## KGaO2 in R-3m
r2SCAN results
electron effective mass in the lightest direction: 0.31 m₀
electron effective mass in the heaviest direction: 0.46 m₀
electron density-of-states effective mass: 0.35 m₀
CB to CB+1 separation ΔE at the CBM k-point: 2.46 eV
smallest splitting between the lowest and next conduction bands near the conduction band minimum: 2.38 eV
smallest principal effective mass of holes: 1.65 m₀